| crystal | case | theory | remark | result |
|---|---|---|---|---|
| (001)-cut slab of θ-Al<sub>2</sub>O<sub>3</sub> (C2/m) with 6 cationic layers and vacuum on both sides | indexed on a 11.8 × 2.9 × 5.6 Å cell, 2×1 cell, with 1 × (O added as a peroxide) on each face per 34 Å² cell | r2SCAN+rVV10 | not checked against measurements | mean bond length of peroxide O bound to 2 cations (at the surface) 1.93 Å; mean Bader charge of peroxide O bound to 2 cations (at the surface) -0.86 e |
| a free-standing (100) film of 6 cation layers cut from polar orthorhombic (Pca21) Hf0.5Zr0.5O2 | polar axis c, Hf and Zr in alternate planes, with 2 × (O added as a peroxide) on each face per 26 Å² cell | r2SCAN+rVV10 | not checked against measurements | mean bond length of peroxide O bound to 2 cations (at the polarization's positive face) 2.13 Å; mean Bader charge of peroxide O bound to 2 cations (at the polarization's positive face) -0.69 e |
| Pca2_1 HfO<sub>2</sub> (010) slab in vacuum (6 cation layers) | polar axis c, with 1 × (O added as a peroxide) on each face per 26 Å² cell | r2SCAN+rVV10 | not checked against measurements | mean bond length of peroxide O bound to 2 cations (at the surface) 2.21 Å; mean Bader charge of peroxide O bound to 2 cations (at the surface) -0.69 e |